First-principles data

Task: estimate the PBEsol result for BiVCl6 [R-3].
Answer: formation energy -1.10 eV/atom

Q: What does MS-B86bl give for Bi4SiSe8 [F-43m, no. 216]?
A: The formation energy is -0.29 eV/atom.